rhombohedral PZT 50/50 (space group R3m), substitutional Ce on the Zr site (CeZr) / r²SCAN (remark: this charge state isn't settled) / nearest-neighbour distance dNN of Ce (neighbour: O), charge -2 2.20 angstrom / Δr(Ce) from the lattice site, q = -2 0.05 angstrom